Simulation summary

Calculations on NbN deposited on SiGe(001) with r2SCAN yield an interfacial energy per unit area (γ_int) of 1.14 J/m². Calculations on Dy deposited on AlN(0001) with r2SCAN yield an interfacial energy per unit area (γ_int) of 0.09 J/m². Calculations on Yb deposited on Ga2AsSb(110) with r2SCAN yield an interfacial energy per unit area (γ_int) of -2.06 J/m². Calculations on Ni2In on InGaP2(110) with r2SCAN yield an interfacial energy per unit area (γ_int) of 0.35 J/m². Calculations on CrB2 on AlN(000-1) with r2SCAN yield an interfacial energy per unit area (γ_int) of 1.59 J/m². With r2SCAN, we obtain for Yb deposited on Cd2SeTe(001) an interfacial energy per unit area (γ_int) of -3.44 J/m². Calculations on Zn on AlSb(001) with r2SCAN yield an interfacial energy per unit area (γ_int) of 0.58 J/m². With r2SCAN, we obtain for Y2Au deposited on InGaAs2(001) an interfacial energy per unit area (γ_int) of -2.09 J/m². With r2SCAN, we obtain for Ti3Cu4 deposited on AlGaSb2(001) an interfacial energy per unit area (γ_int) of 0.41 J/m². With r2SCAN, we obtain for MoN deposited on SiGe(001) an interfacial energy per unit area (γ_int) of 0.07 J/m². Calculations on Ti2Cu3 deposited on InGaAs2(110) with r2SCAN yield an interfacial energy per unit area (γ_int) of 0.07 J/m². Calculations on TaN deposited on InP(001) with r2SCAN yield an interfacial energy per unit area (γ_int) of 0.93 J/m².